| compound | symmetry | case | method | remark | result |
|---|---|---|---|---|---|
| Mg2InPN4 | Pmn21, #31 | indium-on-nitrogen antisite (In_N), on the 4b lattice site at 0.21, 0.82, 0.1 | hybrid DFT (HSE06) | further charges may be stable | (1+/0) level relative to the valence band maximum 2.36 eV; donor ionization energy (1+/0) 0.86 eV; acceptor ionization energy (0/1-) 3.10 eV; (0/1-) level's depth below the conduction band minimum 0.12 eV |
| rutile SnO2 | - | vacancy on the oxygen sublattice next to nitrogen substituting for oxygen (V_O–N_O) | hybrid DFT (HSE06) | N_O–v_O(+6) may not be converged; the host may rearrange around N_O–v_O(+6) | (6+/2+) level relative to the valence band maximum 0.20 eV; (6+/2+) level's depth below the conduction band minimum 2.64 eV |
| Ca2SnO4 | Imma, #74 | lanthanum substituting for calcium (La_Ca), Wyck. 4e, frac. coords [0, 0.25, 0.61] | r²SCAN with HSE06 band edges | - | (1+/0) level relative to the valence band maximum 3.68 eV; donor ionization energy (1+/0) 0.06 eV |
| β-Si3N4 | P63/m | P on Si's site next to P on Si's site | hybrid DFT (HSE06) | - | (2+/0) level relative to the valence band maximum 2.89 eV; (2+/0) level's depth below the conduction band minimum 2.89 eV; (0/2-) level relative to the valence band maximum 4.58 eV; (0/2-) level's depth below the conduction band minimum 1.20 eV |
| Cu2MgSiS4 | Pmn21, #31 | copper-on-magnesium antisite (Cu_Mg) | r²SCAN with HSE06 band edges | - | acceptor ionization energy (0/1-) 0.19 eV; (0/1-) level's depth below the conduction band minimum 2.87 eV |
| TaI2Cl3 | P-1 | I vacancy, site 2i at 0.5 0.61 0.35 | hybrid DFT (HSE06) | further charges may be stable | (1+/0) level relative to the valence band maximum 1.50 eV; donor ionization energy (1+/0) 0.95 eV; acceptor ionization energy (0/1-) 2.21 eV; (0/1-) level's depth below the conduction band minimum 0.24 eV |
| GaNbO4 | C2/m, #12 | hydrogen at an interstitial site (H_i) | r²SCAN with HSE06 band edges | further charges may be stable | (1+/1-) level relative to the valence band maximum 4.22 eV; (1+/1-) level's depth below the conduction band minimum 0.90 eV |
| BiSbTe3 | P2/m, #10 | titanium substituting for bismuth (Ti_Bi) | hybrid DFT (HSE06) | - | (1+/0) level relative to the valence band maximum 0.06 eV; donor ionization energy (1+/0) 0.58 eV |
| AgCd2InSe4 | I-42m, #121 | vacancy on the indium sublattice (V_In) | r²SCAN+rVV10 with HSE06 band edges | further charges may be stable | (2+/0) level relative to the valence band maximum 0.21 eV; (2+/0) level's depth below the conduction band minimum 0.98 eV; acceptor ionization energy (0/1-) 0.70 eV; (0/1-) level's depth below the conduction band minimum 0.49 eV; (1-/2-) level relative to the valence band maximum 0.93 eV; (1-/2-) level's depth below the conduction band minimum 0.27 eV |
| Cu6Zn3Sn3Se4S8 | Cm, #8 | hydrogen at an interstitial site (H_i) | r²SCAN with HSE06 band edges | - | (1+/0) level relative to the valence band maximum 0.92 eV; donor ionization energy (1+/0) 0.01 eV; acceptor ionization energy (0/1-) 0.92 eV; (0/1-) level's depth below the conduction band minimum 0.01 eV |
| monoclinic CuNb3O8 | No. 14 | dysprosium on the copper site | r²SCAN with HSE06 band edges | further charges may be stable; 4f levels left out | (2+/1+) level relative to the valence band maximum 1.47 eV; (2+/1+) level's depth below the conduction band minimum 0.31 eV |
| CuGa2AsTe2 | I-4m2 | Mg on Ga's site | r²SCAN+rVV10 with HSE06 band edges | - | acceptor ionization energy (0/1-) 0.03 eV; (0/1-) level's depth below the conduction band minimum 0.91 eV |